Calculated properties

clean Si(001)-2×1, band of the scissor of GeH2 bonded to two Ge (mixed with the scissor of GeH2 bonded to Ge; one mode per cell) at the reacting site after the step Ge2H6(g) → Ge2H5* + H* (at the two atoms of one dimer (bare Ge and bare Ge)), 2.4 nm² cell by r2SCAN+rVV10 (remark: not checked against measurements; the product may have lower forms) => integrated IR absorption intensity per cell, polarised along the surface normal 42 km/mol
Gd-doped tetragonal (P42/nmc) HfO2 with Gd on 6.25% of cation sites and compensating vacancies on 1.56% of O sites, εxx = εyy = 0% referred to the polar phase's (001) plane, this phase's own lowest-energy orientation, one SQS realization, Hf30Gd2O63 by HSE06 on r2SCAN+rVV10 geometries (remark: the same calculation in r2SCAN+rVV10 missed its lab check; the tetragonal cell is distorted, and is tetragonal only on average) => energy relative to the polar orthorhombic Pca2_1 film 35.8 meV per formula unit
α-quartz SiO2(10-10) with 7.6 vicinal silanols per nm², band of the rock of CH3 bonded to Si (mixed with the antisymmetric Si-C stretch of CH3 bonded to Si; motion of the slab's own bonds; the 3rd highest in wavenumber of 3 such; 2 modes per cell) at the reacting site after the step O-H* + SiMe3(NMe2) → O-SiMe3* + HNMe2, 1.3 nm² cell by r2SCAN+rVV10 (remark: not checked against measurements; the product may have lower forms; less sure, as it couples to atoms that were held) => integrated IR absorption intensity per cell, polarised along the surface normal 1.6 km/mol
BN (P6_3/mmc, no. 194), hexagonal layered structure, (0001) plane sheared in [1-100], with the other stresses fully relaxed by r2SCAN+rVV10 (remark: not checked against measurements) => engineering shear strain at peak shear stress 8.8 %
Hf0.5Zr0.5O2(001) thin-film capacitor (monoclinic P21/c phase, Ir(110) electrodes, short-circuited), 8 cation planes thick, ordered alloy, clamped to the polar phase's lattice, twofold axis a along the polar phase's long axis, fcc Ir strained to fit the film, abrupt single-domain model by LDA on r2SCAN+rVV10 geometries (remark: not checked against measurements) => excess energy over the otherwise identical capacitor with a polar film -21 meV per formula unit, ΔE_interfaces+field relative to the polar capacitor 0.19 J/m²
α-Al2O3 (R-3c, no. 167), silicon–zinc defect pair (Si_Al–Zn_Al), charge -1, spin 1/2, about C1 symmetry, nucleus: O with 3 Al at 1.80 to 1.91 Å, 2.3 Å from the atom with the most spin by PBEsol on HSE06 geometries (remark: this charge is never the stable one) => ¹⁷O isotropic hyperfine coupling constant -93.2 MHz, uniaxial hyperfine constant b of the oxygen-17 nucleus (A∥ = a + 2b) -10.8 MHz, CQ(¹⁷O) 2.17 MHz, N↑ − N↓ in the atom's Voronoi cell 0.082 electrons
solid Pd(C11H21N2)2 (C11H21N2 has SMILES CC(=CC(C)=NC(C)C)[N-]C(C)C), molecular solid, space group: P-1, formula units per primitive cell: 2 by rev-vdW-DF2 => Pd-N bond length (avg.) 2.052 angstrom, shortest intermolecular d(H···H) 2.19 angstrom, closest intermolecular C···H contact 2.80 angstrom, shortest intermolecular d(C···C) 3.59 angstrom
monoclinic HfO2(001) after fluorination, with 7.6 F atoms/nm² in bridge sites, surface Hf atom (bonded to 4 O and 2 F, and to N of the adsorbate; 1.0 Å below the adsorbate-free surface's top heavy atom) beside intact adsorbed aniline, coverage = 0.95/nm2 by HSE06 ΔSCF on r2SCAN+rVV10 geometries (remark: its lab check passed, but had no case like this; one of several forms of this termination; the surface is metastable, as it has a lower form; less sure for a transition metal in a compound) => Hf 4f7/2 binding energy shift relative to the substrate peak -0.04 eV
Ir(100) with adsorbed CH2CCH(CH2)O by rev-vdW-DF2 => shortest adsorbate-to-substrate C–Ir bond distance 2.04 angstrom, shortest adsorbate-to-substrate O–Ir bond distance 1.94 angstrom, d_max(C-C) within the adsorbate 1.54 angstrom, C-O bond length of the adsorbed species 1.41 angstrom
4H-SiC (P6_3mc, no. 186), aluminum–fluorine defect pair (Al_Si–F_i), 4H polytype, charge 0, on the Si site with 4 C at 1.88 to 1.89 Å, atom: F with 1 C at 1.46 Å and 1 Al at 1.72 Å, part of the defect by r2SCAN ΔSCF (remark: such values missed their lab check, which had only other elements) => F 1s binding energy minus that of fluorine substituting for carbon in charge state +1 -0.46 eV, F 1s initial-state CLS vs. F_C (q = +1) -0.54 eV, final-state contribution to the F 1s core-level shift relative to F on the C site in charge state +1 0.08 eV
unmodified anatase TiO2(101), ligand transfer O* + MoF6 → O-MoF5* + F*, which hands F to a top Ti atom (originally bonded to 5 O), in-plane supercell area: 1.55 nm2 by r2SCAN+rVV10 => zero-point energy contribution to the activation energy from the adsorbed state 0.00 eV, zero-point vibrational energy correction to the TS energy, with separated reactants as the zero of energy 0.02 eV, zero-point correction to the adsorption energy before reaction 0.02 eV, zero-point contribution to the reaction energy, referenced to the separated reactants and taken to the product 0.03 eV
pristine Rh(111), ordered monolayer of the carboxylic acid C8H8O2 (R-COOH → RCOO* + ½ H2, R = benzyl), surface density 3.22 molecules per nm², 1 in each cell by rev-vdW-DF2 (remark: not checked against measurements) => reaction energy per molecule relative to the uncoated surface and gas-phase molecules (negative = favorable) -1.35 eV, monolayer formation energy per unit area from the uncoated surface and the gas (negative if favourable) -4.3 eV/nm², work function of the surface without the monolayer 5.46 eV
hydroxylated hexagonal La2O3(0001), with 10.0 OH per nm², reaction OH* + NH3 → NH2* + H2O (surface group's replacement), 1.20 nm² cell by r2SCAN+rVV10 (remark: not checked against measurements; a higher saddle may lie on the way; a lower path may exist; the product isn't quite the equation's; the saddle covers only a later part of the step; the saddle covers only part of the step) => Ea,rev (from adsorbed products) 0.00 eV
hexagonal GaN, manganese–sulfur defect pair (Mn_Ga–S_N), charge 0, spin 5/2, about Cs symmetry, nucleus: Ga with 4 N at 1.91 to 1.96 Å, 3.22 Å from the atom with the most spin, mean of 2 alike by r2SCAN on HSE06 geometries (remark: the isotropic part lacks core polarization; in a test radical the isotropic part was over 25% off the all-electron value) => isotropic hyperfine parameter a(⁶⁹Ga) 12.7 MHz, axial hyperfine coupling constant b of ⁶⁹Ga (with A∥ = a + 2b) 0.75 MHz
monoclinic Ga2O3, iron–silicon defect pair (Fe_Ga–Si_Ga), lowest-energy structure taken separately for each charge by DD-r2SCAN (remark: the pair may not be bound; the supercell may bias an open shell's anisotropy; not checked against measurements) => lowest principal elastic dipole moment at charge +2 and EF = Ev (positive sign: defect expands the lattice) -8.0 eV, middle principal elastic dipole moment at charge +2, Fermi level at VBM (sign convention: positive expands the crystal) -7.0 eV, maximum principal elastic dipole, charge +2, EF − E_VBM = 0 (positive for expansion) -2.2 eV
amorphous In-Ga-Zn oxide (In:Ga:Zn = 1:3:2), O atom (bonded to 2 In and 1 Ga; 3.99 Å from the defect) at interstitial H (charge -1; as H on metal; nearest metals In at 1.9 Å, Ga at 1.9 Å, Zn at 2.0 Å, Ga at 3.1 Å and Ga at 3.3 Å) by HSE06 on r2SCAN geometries (remark: such values missed their lab check; a learned potential made the glass; usually not the lowest form at this charge) => ¹⁷O quadrupolar coupling constant C_Q 6.11 MHz
wurtzite-phase Al0.67Sc0.33N(0001) layer between two platinum (111) contacts held at the same potential, 8 cation planes thick, ordered alloy with zigzag chains of the rarer cation, fcc Pt strained to fit the film, abrupt single-domain model, with W in place of the metal of the electrode's first plane at its top interface, polarized toward the top interface, planes counted from the interface that the polarization points away from by r2SCAN+rVV10 (remark: not checked against measurements; an electrode reconstructed) => layer-averaged cation Bader charge (cation layer 7) 2.23 e, layer-averaged cation Bader charge (cation layer 8) 2.08 e
ionization equilibrium [Hg(C2H3O2)(H2O)3]⁺ ⇌ H⁺ + [Hg(C2H3O2)(OH)(H2O)2] in aqueous media, ligand, in any protonation state: acetate by DLPNO-CCSD(T)/CBS//B3LYP-D4 plus ωB97M-V/SMD solvation with no outer waters and a literature proton hydration energy (remark: the same calculation in ωB97M-V/SMD missed its lab check; the method's mean absolute error on like measurements is 4.4 log units) => acidity constant pK_a at 25 °C -2.0
SiI3N(C(CH3)(NCH(CH3)2))(CH(CH3)2) adsorbed on Ni/Si-terminated NiSi(010) (axes b < a < c) by optB88-vdW//rev-vdW-DF2 (remark: the same calculation in rev-vdW-DF2 missed its lab check on binding energies; the surface itself rearranges; a lower, chelated state may have been missed) => adsorption free energy in the harmonic approximation at 200 °C and 10 Pa 0.42 eV, adsorption free energy in the harmonic approximation at 300 °C and 10 Pa 0.72 eV, adsorption free energy in the harmonic approximation at 400 °C and 10 Pa 1.01 eV
SiH3 adsorbed on Si-terminated CoSi2(111) precovered with 5.4 Co per nm², 1.12 nm² cell by r2SCAN+rVV10//rev-vdW-DF2 (remark: the same calculation in rev-vdW-DF2 missed its lab check on clean surfaces; may include the slab's own magnetism) => formation energy with SiH4(g) and H2(g) as reference states -2.56 eV, shift in adsorption energy vs. the clean surface (positive if weaker) -1.54 eV
InGaZnO4 (P2/m), Al on Ga's site next to interstitial F, with its cations ordered, net spin 1 μB at charge 0 and 0 μB at charge -1 by DD-r2SCAN (remark: such values missed their lab check) => emission linewidth at 0 K for electron capture by the 0 charge state 0.50 eV
CH3O on Mo(321) in the presence of preadsorbed Cp (2.4 × 10¹⁴ cm⁻²), periodic surface cell of 1.67 square nanometres by RPBE//rev-vdW-DF2 (remark: the same calculation in rev-vdW-DF2 missed its lab check on clean surfaces; the layer has a lower arrangement that the search missed) => formation energy referenced to gas-phase CH4, H2O and H2 0.49 eV
transition state for the gas-phase protolysis reaction Ti(NH2)3F + NH3 → Ti(NH2)4 + HF, reaction path with spin multiplicity 1 by ωB97X-D3(BJ) => breaking Ti–F bond length 2.52 angstrom, breaking-bond Ti-F MBO 0.25, breaking H–N bond length 1.43 angstrom, breaking-bond H-N MBO 0.29, Ti···N separation in the nascent bond 2.01 angstrom, Mayer bond order of the forming Ti-N bond 0.80
CHCHCHCC on η2-CuAl(001) with mixed Al/Cu termination (cell axes ordered b < c < a) by r2SCAN+rVV10//rev-vdW-DF2 (remark: the same calculation in rev-vdW-DF2 missed its lab check; the surface itself rearranges) => formation energy with CH4(g) and H2(g) as reference states 7.87 eV